Computed values

Crystal  Space group  Case  Functional  Remark  Result
BaSrRhGe  R3m  neutral N interstitial, 28-atom cell  DFT-PBEsol  -  mean density of states in a window of roughly ±0.4 eV centred on EF 0.890 states/eV per atom
Ir8Pt  I4/mmm  -  vdW-DF2  -  mean density of states in a window of roughly ±0.4 eV centred on EF 1.048 states/eV per atom
MgRh6SiAs3  P-6m2  cadmium incorporated on the magnesium sublattice (Cd_{Mg}), with 25% cadmium  AM05  -  mean density of states in a window of roughly ±0.4 eV centred on EF 0.467 states/eV per atom
Au5In8Sb2  Cm  neutral indium vacancy (V_{In}) (site 4 of 8), supercell of 45 atoms  DFT-r2SCAN  doubtful  mean density of states in a window of roughly ±0.4 eV centred on EF 0.310 states/eV per atom
TiCoAl  I4mm  Nb substituting for Ti, 1 in 9  HISS  -  mean density of states in a window of roughly ±0.4 eV centred on EF 0.515 states/eV per atom
Ta2NbMo2S10  P1  -  r²SCAN+D3(BJ)  -  mean density of states in a window of roughly ±0.4 eV centred on EF 0.384 states/eV per atom
W3ReS2Se6  Pm  -  vdW-DF3-opt1  doubtful: the cell's symmetry or starting geometry may have kept it from a lower structure  mean density of states in a window of roughly ±0.4 eV centred on EF 0.205 states/eV per atom
BaPtIn3  P4/nmm  neutral native indium interstitial (In_{i}), supercell of 30 atoms  DFT-PBEsol  -  mean density of states in a window of roughly ±0.4 eV centred on EF 0.476 states/eV per atom
LaSnSe  P4/nmm  neutral Se-on-Sn antisite, 24-atom cell  DFT-PBEsol  -  mean density of states in a window of roughly ±0.4 eV centred on EF 0.516 states/eV per atom
YCu4Ga  Cmmm  indium incorporated on the gallium sublattice (In_{Ga}), 1 in every 6 substituted  r²SCAN+D3(BJ)-ATM  -  mean density of states in a window of roughly ±0.4 eV centred on EF 0.459 states/eV per atom
FeAl5  I4/mcm  neutral iron vacancy (V_{Fe}), supercell of 24 atoms  DFT-PBEsol  -  mean density of states in a window of roughly ±0.4 eV centred on EF 0.511 states/eV per atom
SnSi4C2Ge3  Cm  neutral carbon-on-silicon antisite defect (C_{Si}) (next to 1 C), supercell of 30 atoms  optPBE-vdW  -  mean density of states in a window of roughly ±0.4 eV centred on EF 0.159 states/eV per atom
Co2PdNiTe6  R3  -  DFT-PBEsol  -  mean density of states in a window of roughly ±0.4 eV centred on EF 0.691 states/eV per atom
Sr4TaTi3O12  Im-3m  neutral B interstitial, 40-atom cell  DFT (LDA)  -  mean density of states in a window of roughly ±0.4 eV centred on EF 0.227 states/eV per atom
Sc3FeIn3Ge2  P31m  neutral scandium-on-germanium antisite defect (Sc_{Ge}), supercell of 27 atoms  vdW-DF2  -  mean density of states in a window of roughly ±0.4 eV centred on EF 0.732 states/eV per atom
FeCuSb2Te2  Pmc21  -  LDA (VWN)  not the ground state  mean density of states in a window of roughly ±0.4 eV centred on EF 0.723 states/eV per atom; spin polarization near EF -56.94 %; highest spin magnetic moment among all atomic sites 2.250 μB
K3TiNb2O9  P-3m1  -  r²SCAN-L  -  mean density of states in a window of roughly ±0.4 eV centred on EF 0.390 states/eV per atom
TiRuSi  Pnma  germanium incorporated on the silicon sublattice (Ge_{Si}), 1 in every 8 substituted  optB88-vdW  -  mean density of states in a window of roughly ±0.4 eV centred on EF 0.568 states/eV per atom
Mg8Bi  I4/mmm  -  vdW-DF-C09  -  mean density of states in a window of roughly ±0.4 eV centred on EF 0.396 states/eV per atom
Ti2TaNbC2  P3m1  hafnium incorporated on the tantalum sublattice (Hf_{Ta}) (site 1 of 2), with 25% hafnium  LDA+SOC  -  mean density of states in a window of roughly ±0.4 eV centred on EF 0.787 states/eV per atom
ZrCoZn4  Pmma  -  DFT-r2SCAN  -  mean density of states in a window of roughly ±0.4 eV centred on EF 0.466 states/eV per atom
RhPt3  P4/mmm  at a (001) biaxial strain of +2.4%  WC  -  mean density of states in a window of roughly ±0.4 eV centred on EF 1.599 states/eV per atom
NiPd7Cu2  Amm2  -  DFT-HSE06  -  mean density of states in a window of roughly ±0.4 eV centred on EF 0.439 states/eV per atom; spin polarization near EF -41.83 %; highest spin magnetic moment among all atomic sites 1.481 μB
Ba2LaIrO6  R-3  N substituting for O, 1 in 18  DFT-r2SCAN  -  mean density of states in a window of roughly ±0.4 eV centred on EF 0.319 states/eV per atom; spin polarization near EF -39.18 %; total spin magnetic moment of the cell 5.553 μB; highest spin magnetic moment among all atomic sites 1.065 μB
Ba4Ag2Ga  R-3m  neutral silver-on-gallium antisite defect (Ag_{Ga}), supercell of 28 atoms  HSE12  -  mean density of states in a window of roughly ±0.4 eV centred on EF 0.619 states/eV per atom
VIr3  Pm-3m  -  DFT-r2SCAN  -  mean density of states in a window of roughly ±0.4 eV centred on EF 0.599 states/eV per atom
Zr2V3Ru  P63/mmc  hafnium incorporated on the zirconium sublattice (Hf_{Zr}), 1 in every 12 substituted  DFT-PBEsol  -  mean density of states in a window of roughly ±0.4 eV centred on EF 1.035 states/eV per atom
ZrNi4Ga  F-43m  neutral gallium vacancy (V_{Ga}), supercell of 24 atoms  DFT-HSE06  -  mean density of states in a window of roughly ±0.4 eV centred on EF 0.560 states/eV per atom
Ti3WRu4  R-3m  -  DFT-HSE06  -  mean density of states in a window of roughly ±0.4 eV centred on EF 0.658 states/eV per atom
MoRu5  P-6m2  -  DFT (LDA)  -  mean density of states in a window of roughly ±0.4 eV centred on EF 0.889 states/eV per atom
FeCo8  C2/m  -  DFT-HSE06  -  mean density of states in a window of roughly ±0.4 eV centred on EF 0.333 states/eV per atom; spin polarization near EF -41.98 %; highest spin magnetic moment among all atomic sites 3.278 μB
CsCl-type RhIn  Pm-3m  Ta substituting for Rh, 6.25% Ta  OFR2  -  mean density of states in a window of roughly ±0.4 eV centred on EF 0.541 states/eV per atom